First-principles data

According to optB88-vdW, LuCl2Br (C2/m) has a cell volume per atom of 28.8 Å³/atom.

At the PBEsol level, Co1 Fe1 Sn4 (I422, No. 97) shows a cell volume per atom of 17.9 Å³/atom.

According to PBEsol, C1 Ge8 Si1 (Cm, No. 8) has a cell volume per atom of 20.5 Å³/atom.

According to r2SCAN, As3 Ba1 Mn3 (P63/m, No. 176) (remark: doubtful: it relaxed to a cell whose proportions differ from the given one's by over 8%) has a cell volume per atom of 22.9 Å³/atom.

At the r2SCAN level, Ge1 Pb3 Sc2 (Pm, No. 6) shows a cell volume per atom of 24.1 Å³/atom.

At the HSE06+D3 level, ordered Bi2S0.5Se2.5 (Cm, No. 8) shows a cell volume per atom of 28.7 Å³/atom.

According to MACE-MPA-0 (machine-learned potential), Ag1 O8 P2 Rh1 (C2/m, No. 12) has a cell volume per atom of 13.0 Å³/atom.

At the r2SCAN level, Ga1 N1 Sr1 (P4/nmm, No. 129) shows a cell volume per atom of 18.8 Å³/atom.